Simulation summary

HSE06 gives Ni substituting for Ti (site 1 of 2) in BaTiO3 (C2221) (1 in 6) a substitutional energy of 8.97 eV.
r²SCAN gives V$_2$Te$_3$ (R$\bar{3}$c, rhombohedral) a density of electronic states g(E) within roughly 0.4 eV on either side of the Fermi level of 0.752 states/eV per atom and a highest spin moment of any atom of 2.199 Bohr magnetons.
r²SCAN predicts that Mn substituting for V in Ti4VN4 (I4/m) (1 in 4) (remark: doubtful: it includes the strain energy of another functional's geometry) has a substitutional energy of 1.12 eV.
SevenNet-l3i5 (machine-learned potential) gives a fluorine dopant on an oxygen site in YLa$_2$MgO (P4/mmm, tetragonal) (1 in 6) a substitutional energy of 0.32 eV.